## Ru(0001), with a quarter layer of O in hcp hollows (2×2), band of the skeletal bend at W bonded to five F and O (mixed with the Ru-F stretch of F bonded to Ru and W; one mode per cell) at the reacting site after the step WF6 → WF5* + F*, 1.0 nm² cell
rev-vdW-DF2 results
remark: not checked against measurements; the product may have lower forms
integrated IR absorption intensity per cell, polarised along the surface normal: 0.0 km/mol

## OH-terminated amorphous SiO2 (4.1 OH nm⁻²), band of the bend of OH bonded to Si (mixed with the motion of the slab's own bonds; the higher in wavenumber of 2 such; one mode per cell) at the reacting site before the step O-H* + SiMe3Cl → O-SiMe2Cl* + CH4, 1.5 nm² cell
r²SCAN+rVV10 results
remark: not checked against measurements; one small patch, and a learned potential made the glass; less sure, as it couples to atoms that were held
integrated IR absorption intensity per cell, polarised along the surface normal: 79 km/mol